Computed values

Task: estimate the r²SCAN, against HSE06's band edges result for Cl$_{\mathrm{i}}$ in Sn$_3$GeO$_5$ (No. 4).
Answer: donor level below the CBM 1.32 eV, trap depth of the deepest defect level, relative to the nearest band edge 1.00 eV and acceptor transition level relative to the valence band maximum 1.00 eV

Task: estimate the r²SCAN, against HSE06's band edges result for Pb on Ca's site in CaTi2O5 (Pmmn).
Answer: donor level below the CBM 3.29 eV and trap depth of the deepest defect level, relative to the nearest band edge 1.54 eV

Q: What does r²SCAN, against HSE06's band edges give for Sn$_{\mathrm{Sb}}$ in Zr$_3$Pt$_3$Sb$_4$ (No. 220)?
A: The donor level below the CBM is 0.79 eV, the trap depth of the deepest defect level, relative to the nearest band edge is 0.30 eV, the acceptor transition level relative to the valence band maximum is 0.30 eV, the classical capture barrier height in the configuration coordinate diagram is 1.43 eV and the E$_{peak}$ of the acceptor emission is 0.81 eV.

Task: estimate the r²SCAN+rVV10, against HSE06's band edges result for Nb$_{\mathrm{V}}$ in V$_2$O$_5$ (vanadia) (No. 12).
Answer: donor level below the CBM 2.42 eV and trap depth of the deepest defect level, relative to the nearest band edge 0.72 eV

Q: What does r²SCAN+rVV10, against HSE06's band edges give for O$_{\mathrm{i}}$ in Bi$_2$S$_3$ (bismuth trisulfide) (No. 62)?
A: The donor level below the CBM is 1.07 eV, the acceptor transition level relative to the valence band maximum is 1.06 eV and the trap depth of the deepest defect level, relative to the nearest band edge is 0.92 eV.

Q: What does r²SCAN, against HSE06's band edges give for Mg$_{\mathrm{i}}$ in cotunnite-type calcium difluoride?
A: The donor level below the CBM is 1.87 eV, the acceptor transition level relative to the valence band maximum is 9.20 eV and the trap depth of the deepest defect level, relative to the nearest band edge is 1.87 eV.

Q: What does a hydrogen-like model (on r²SCAN's band mass) give for Nb$_{\mathrm{Ge}}$ in Ba$_5$Ge$_2$N$_6$ (No. 15) (remark: a hydrogen-like estimate)?
A: The donor level below the CBM is 0.01 eV and the trap depth of the deepest defect level, relative to the nearest band edge is 0.01 eV.

Q: What does r²SCAN, against HSE06's band edges give for Ni$_{\mathrm{i}}$ in Ag$_2$ZnIn$_2$S$_5$ (No. 8)?
A: The donor level below the CBM is 0.24 eV and the trap depth of the deepest defect level, relative to the nearest band edge is 0.24 eV.

Task: estimate the r²SCAN, against HSE06's band edges result for V on W's site in Sr7W4O19 (C2/m).
Answer: donor level below the CBM 2.73 eV, acceptor transition level relative to the valence band maximum 1.47 eV and trap depth of the deepest defect level, relative to the nearest band edge 1.47 eV

Task: estimate the r²SCAN, against HSE06's band edges result for Tc on Sc's site in ScGaO3 (P63cm).
Answer: donor level below the CBM 0.96 eV, acceptor transition level relative to the valence band maximum 4.85 eV and trap depth of the deepest defect level, relative to the nearest band edge 1.66 eV

Q: What does r²SCAN, against HSE06's band edges give for Fe on Ge's site in ZnGeO3 (Pnma)?
A: The donor level below the CBM is 2.30 eV, the acceptor transition level relative to the valence band maximum is 1.94 eV and the trap depth of the deepest defect level, relative to the nearest band edge is 1.94 eV.

Task: estimate the r²SCAN, against HSE06's band edges result for Cl$_{\mathrm{i}}$ in CaMgTi$_2$O$_6$ (No. 146).
Answer: donor level below the CBM 2.69 eV, trap depth of the deepest defect level, relative to the nearest band edge 2.58 eV and acceptor transition level relative to the valence band maximum 2.58 eV

Task: estimate the a hydrogen-like model (on r²SCAN's band mass) result for K$_{\mathrm{i}}$ in sillenite Bi$_{12}$GeO$_{20}$ (remark: a hydrogen-like estimate).
Answer: donor level below the CBM 0.01 eV and trap depth of the deepest defect level, relative to the nearest band edge 0.01 eV

Q: What does r²SCAN, against HSE06's band edges give for Co$_{\mathrm{i}}$ in BeZnSi$_2$P$_4$ (No. 82)?
A: The donor level below the CBM is 1.05 eV, the acceptor transition level relative to the valence band maximum is 1.58 eV and the trap depth of the deepest defect level, relative to the nearest band edge is 0.92 eV.

Q: What does a hydrogen-like model (on r²SCAN's band mass) give for interstitial Rh in PtGe64 (R-3m) (remark: a hydrogen-like estimate)?
A: The donor level below the CBM is 0.00 eV and the trap depth of the deepest defect level, relative to the nearest band edge is 0.00 eV.

Task: estimate the r²SCAN+rVV10, against HSE06's band edges result for Co on In's site in BaIn2Se4 (Fddd).
Answer: donor level below the CBM 2.38 eV, acceptor transition level relative to the valence band maximum 1.24 eV and trap depth of the deepest defect level, relative to the nearest band edge 1.24 eV

Task: estimate the a hydrogen-like model (on r²SCAN's band mass) result for Ag$_{\mathrm{i}}$ in In$_2$Si$_2$O$_7$ (indium pyrosilicate) (No. 12) (remark: a hydrogen-like estimate).
Answer: donor level below the CBM 0.07 eV

Task: estimate the r²SCAN+rVV10, against HSE06's band edges result for Sb on Sr's site in Sr4Bi2O (I4mm).
Answer: donor level below the CBM 0.84 eV, acceptor transition level relative to the valence band maximum 0.61 eV and trap depth of the deepest defect level, relative to the nearest band edge 0.61 eV

Q: What does r²SCAN, against HSE06's band edges give for Cu$_{\mathrm{Zn}}$ in Mg$_2$ZnS$_3$ (No. 9)?
A: The donor level below the CBM is 3.59 eV, the acceptor transition level relative to the valence band maximum is 1.73 eV and the trap depth of the deepest defect level, relative to the nearest band edge is 1.73 eV.

Q: What does r²SCAN, against HSE06's band edges give for Ta$_{\mathrm{Mo}}$ in beta′-molybdic oxide (No. 14)?
A: The donor level below the CBM is 1.59 eV, the acceptor transition level relative to the valence band maximum is 1.24 eV and the trap depth of the deepest defect level, relative to the nearest band edge is 1.24 eV.

Q: What does r²SCAN, against HSE06's band edges give for Ni$_{\mathrm{i}}$ in Cu$_2$CdSnSe$_2$S$_2$ (No. 5)?
A: The donor level below the CBM is 0.24 eV and the trap depth of the deepest defect level, relative to the nearest band edge is 0.24 eV.

Q: What does r²SCAN, against HSE06's band edges give for Fe$_{\mathrm{i}}$ in Ga$_7$AlO$_{12}$ (No. 2)?
A: The donor level below the CBM is 0.03 eV and the trap depth of the deepest defect level, relative to the nearest band edge is 1.98 eV.

Q: What does r²SCAN+rVV10, against HSE06's band edges give for interstitial Zn in Cu2MgSnTe4 (I-42m)?
A: The donor level below the CBM is 0.11 eV and the trap depth of the deepest defect level, relative to the nearest band edge is 0.35 eV.

Task: estimate the r²SCAN, against HSE06's band edges result for Ge$_{\mathrm{i}}$ in MgSiO$_3$ (magnesium metasilicate) (No. 60).
Answer: donor level below the CBM 2.77 eV, acceptor transition level relative to the valence band maximum 5.21 eV and trap depth of the deepest defect level, relative to the nearest band edge 2.77 eV